crystal & theory & remark & result \\
\hline
crystalline LuZr on amorphous ZrO2 with 2 O/nm² between them & r²SCAN & a learned potential made the glass & Φ_m,vac (separated metal slab) 3.436 eV; work of separation W_sep without relaxation 4.671 J m-2 \\
a-HfSiO4 with a crystalline TiC metal gate, with 7 interfacial O atoms per nm² & r²SCAN & a learned potential made the glass & Φ_m,vac (separated metal slab) 4.864 eV \\
a-ZrO2 with a largely disordered CaPt metal gate, with 2 interfacial O atoms per nm² & r²SCAN & a learned potential made the glass & Φ_m,vac (separated metal slab) 3.212 eV; work of separation W_sep without relaxation 3.368 J m-2 \\
a-Al2O3 with a crystalline Ta3TiN4 metal gate, with 7 interfacial O atoms per nm² & r²SCAN & a learned potential made the glass & Φ_m,vac (separated metal slab) 6.447 eV \\
crystalline Nb3W on amorphous HfSiO4 with 2 O/nm² between them & r²SCAN & a learned potential made the glass & Φ_m,vac (separated metal slab) 3.782 eV; work of separation W_sep without relaxation 2.173 J m-2 \\
a-HfO2 with a crystalline AlTi metal gate, with 4.5 interfacial O atoms per nm² & r²SCAN & a learned potential made the glass & Φ_m,vac (separated metal slab) 4.281 eV; work of separation W_sep without relaxation 3.157 J m-2 \\
a-HfO2 with a crystalline ScTaN2 metal gate, with 4.5 interfacial O atoms per nm² & r²SCAN & a learned potential made the glass & Φ_m,vac (separated metal slab) 5.053 eV \\
a-Al2O3 with a crystalline TaVN2 metal gate, with 7 interfacial O atoms per nm² & r²SCAN & a learned potential made the glass & Φ_m,vac (separated metal slab) 6.572 eV \\